Simulation summary

aqueous [Cu(NO2)(H2O)3], roughly tetrahedral, singlet, ligand bound by 1 N; ligand, in any protonation state: nitrite by ωB97M-V/SMD//B3LYP-D4 with no outer waters -> Wiberg bond index (WBI) for Cu–N(ligand) 0.31, WBI_min(Cu–OH2) 0.04, largest Cu–O(water) Wiberg bond index 0.11